crystal & space group & system & theory & result \\
\hline
WSe2 & P63/mmc & Fe migration by the interstitial mechanism, bulk 2H, charge 0, unpaired electrons: 2 & hybrid DFT (HSE06) & energy barrier for migration within the (0 0 1) plane 0.51 eV \\
In2GeS4 & Pnma & N on S's site, site 4c at 0.09 0.25 0.45, in the growth that favours it most & r2SCAN with HSE06 band edges & E_form at the VBM (q = +1) 2.19 eV; E_form at the VBM (q = 0) 2.55 eV; E_form at the VBM (q = -1) 2.95 eV \\